| crystal | case | functional | remark | result |
|---|---|---|---|---|
| freestanding ZrO2 membrane with (111) faces and 5 cation layers, derived from the centrosymmetric Pbcn polymorph | 1 adsorbed HF per face per 48 Å² surface unit cell, indices based on a 5.0 × 5.6 × 5.2 Å unit cell | r2SCAN+rVV10 | not checked against measurements; the Pbcn crystal isn't quite a minimum; it may have no barrier to the lower form; only metastable | surface energy (mean of both faces, relative to the crystal and free HF at 0 K) 0.7 J/m2; energy relative to the bulk monoclinic (P21/c) phase and free HF at 0 K 351.8 meV per cation; energy change from the bare film (per HF taken up, negative if favorable) -2.523 eV; energy above the lowest structure found for this film 68 meV per cation |
| slab model of the orthorhombic Pca21 HfO2 (010) surface (free-standing, 6 cation layers) | polar c axis, coverage of 1 NH3 per 26 Å² on each face | LDA on r2SCAN+rVV10 geometries | not checked against measurements | surface energy (mean of both faces, relative to the crystal and free NH3 at 0 K) 1.0 J/m2; energy relative to the bulk monoclinic (P21/c) phase and free NH3 at 0 K 327.5 meV per cation; energy of the crystal that it was cut from relative to the bulk monoclinic (P21/c) phase 48.6 meV per cation; energy change from the bare film (per NH3 taken up, negative if favorable) -1.828 eV |
| M-phase (P21/c) Hf0.5Zr0.5O2 (110) film with 8 layers of metal ions and vacuum on both sides | 2 H2O adsorbed on each side of the slab per 38 Å² cell, alternating Hf and Zr cation planes | LDA on r2SCAN+rVV10 geometries | the same calculation in r2SCAN+rVV10 missed its lab check | surface energy (mean of both faces, relative to the crystal and free H2O at 0 K) 0.0 J/m2; energy change from the bare film (per H2O taken up, negative if favorable) -1.911 eV |